{"compound": "SrZrO3", "space_group": "Pnma", "system": "(001) surface, 5.8 Å film", "method": "PBE", "mean distance to the closest neighbouring atom [Å]": 2.099, "slab thickness between the outermost nuclei [Å]": 4.780, "shortest interatomic distance [Å]": 1.946}
{"compound": "lithium magnesium nitride LiMgN", "space_group": "P4_2/mmc", "system": "(101) surface plane, 5.8 Å thick layer", "method": "PBEsol", "mean distance to the closest neighbouring atom [Å]": 2.083, "slab thickness between the outermost nuclei [Å]": 4.346, "shortest interatomic distance [Å]": 2.045}
{"compound": "TaW2 intermetallic", "system": "(10-10) surface slab, ≈8-Å-thick layer, film plane {211} in the underlying cubic frame, outermost W exchanged for Mo", "method": "PBE", "mean distance to the closest neighbouring atom [Å]": 2.611, "height difference Δz between the highest and lowest atoms [Å]": 6.162, "d_NN between a substituted site and the rest of the film [Å]": 2.560}
{"compound": "strontium chromium nitride Sr3CrN3", "space_group": "P6_3/m", "system": "(0001) surface plane, 7.9 Å thick layer", "method": "PBE", "remark": "doubtful", "mean distance to the closest neighbouring atom [Å]": 2.120, "slab thickness between the outermost nuclei [Å]": 5.159, "shortest interatomic distance [Å]": 1.726}